When randomly placed Nb atoms on Ta sites in Ta in Im-3m (25.0 per 100 lattice sites) is calculated with r2SCAN on PBEsol geometries, the estimated relative weight of Ta states in the Fermi-level PDOS is 77 % and the estimated relative weight of Nb states in the Fermi-level PDOS is 23 %.
When rhodium atoms randomly occupying aluminum lattice sites in Al in Fm3̄m (2.9 for every 100 atomic sites of the perfect crystal) is calculated with r2SCAN on PBEsol geometries, the estimated relative weight of Al states in the Fermi-level PDOS is 83 % and the estimated relative weight of Rh states in the Fermi-level PDOS is 17 %.